Simulation summary

Q: What does vdW-DF-cx give for ZrPtSi2 (Pmn21) (-2.4% biaxial strain in the (010) plane)?
A: The calculated band gap is 0.0 eV.

Task: estimate the rev-vdW-DF2 result for SnMoSe4 (P2/m).
Answer: energy of formation -0.3 eV/atom

Q: What does MACE-MPA-0 (machine-learned potential) give for Ga3AlAs3Sb (Cm)?
A: The bulk modulus is 59 GPa.

In the lab, Pd3Fe (Pm-3m) shows a band gap of 0 eV (a metal, no gap).
Q: What does PBEsol give for L12 Pd3Fe (Pm-3m)?
A: The calculated band gap is 0.0 eV.